compound & symmetry & case & theory & remark & result & lab value \\
\hline
CdZnTe2 & P-4m2 & -3% biaxial strain in the (001) plane, other dimensions held & PW91 & - & directional harmonic mean hole mass ⟨1/m$_h$*⟩⁻¹ 0.170 m0; energy difference ΔE with respect to the unstrained lattice 17.14 meV per atom; direction-averaged in-plane stress σ$_{ip}$ (positive for tension) -2.992 GPa & - \\
Zr5Al2C3 & R-3m & -3% uniaxial strain along [11-20] & PET-OMAD-S (machine-learned potential) & - & V/N 15.9 A^3/atom & - \\
Y$_2$SSe$_2$ & P$\bar{6}$m2 & - & GGA-PBEsol & - & directional harmonic mean hole mass ⟨1/m$_h$*⟩⁻¹ 0.279 m0 & - \\
ytterbium monosulfide (YbS) & Fm$\bar{3}$m & using the YbSe cell parameters & LDA & without LO-TO splitting & ω$_{max}$(Γ) 188 cm^-1 & unstrained YbS (Fm-3m): zone-centre TO phonon = 203 cm⁻¹ (77 K, IR) \\
Ga$_2$PBr & P$\bar{6}$m2 & - & HSE06@PBE & - & computed band gap 1.45 eV & - \\
La4MnOS6 & P63mc & - & GGA-PBE & not the ground state & formation energy -2.13 eV/atom & - \\
Pb$_4$SeTe$_3$ & P3m1 & - & GGA-PBE & - & computed band gap 1.02 eV & - \\
CsLaSn2O6 & I-42m & - & GGA-PBE & - & effective mass of electrons 0.26 m0 & - \\
VNbTi$_2$N$_4$ & R3m & - & GGA-PBEsol & - & formation energy -1.57 eV/atom & - \\
FePO$_3$ & R3m & (0001) biaxial strain, ε = -1.5% & GGA-PBEsol & - & relative change in the (0001) interplanar spacing 1.675 % & - \\
SnPN$_3$ & Amm2 & - & GGA-PBE & - & directional harmonic mean hole mass ⟨1/m$_h$*⟩⁻¹ 0.902 m0 & - \\
Mg3ZnF8 & C2/m & - & WC & - & V/N 11.4 A^3/atom & - \\
PbIrTi & P$\bar{6}$2m & at a pressure of 2 GPa & GGA-PBEsol & - & electronic density of states near the Fermi level (within about 0.2 eV) 0.900 states/eV per atom & - \\
pyrite-type rhodium diselenide & Pa$\bar{3}$ & - & r²SCAN & - & electronic density of states near the Fermi level (within about 0.4 eV) 0.667 states/eV per atom & - \\
TiPtSi2 & Pmn21 & +3% biaxial strain in the (001) plane & GGA-PBE & - & electronic density of states near the Fermi level (within about 0.2 eV) 0.399 states/eV per atom; energy difference ΔE with respect to the unstrained lattice 20.12 meV per atom; direction-averaged in-plane stress σ$_{ip}$ (positive for tension) 6.573 GPa & - \\
Ni$_8$GeSi$_7$ & R3 & - & SevenNet-l3i5 (machine-learned potential) & - & single-crystal elastic constant C44 24.81 GPa; ν (Hill average) 0.421; polycrystalline P-wave velocity 5.686 km/s; polycrystalline shear wave velocity 2.099 km/s; Debye characteristic temperature from elastic data 312.5 K & - \\
2H-silicon carbide & - & - & r²SCAN & doubtful: it includes the strain energy of another functional's geometry & E − E(R3m) 4.09 meV per atom & - \\
Pb$_3$CdCs$_4$Br$_{12}$ & Im$\bar{3}$m & - & HSE06@PBE & - & computed band gap 2.18 eV & - \\
MnP-type iron arsenide & - & ε$_{biax}$ = +2.4% in the (010) plane, all other strains zero & GGA-PBE & - & largest on-site spin moment 1.376 μB; direction-averaged in-plane stress σ$_{ip}$ (positive for tension) 7.094 GPa & unstrained FeAs (MnP type, Pnma): ordered moment = 0.5 μB (for Fe, double helix magnetic order) \\
TiIr4Al & F-43m & - & MACE-MPA-0 (machine-learned potential) & - & V/N 16.0 A^3/atom & - \\
Al$_3$GaIn$_2$N$_6$ & Cm & - & SevenNet-0 (machine-learned potential) & - & V/N 12.5 A^3/atom & - \\
CuPt-ordered In$_2$AsSb & - & - & GGA-PBE & - & formation energy -0.16 eV/atom & - \\
GeBiInSe4 & I-4m2 & - & GGA-PBE & doubtful: it includes the strain energy of another functional's geometry & formation energy -0.24 eV/atom & - \\
ScSnSbSe$_4$ & - & nanosheet & r²SCAN & doubtful & E$_{vac}$ − E$_{CBM}$ 4.09 eV & - \\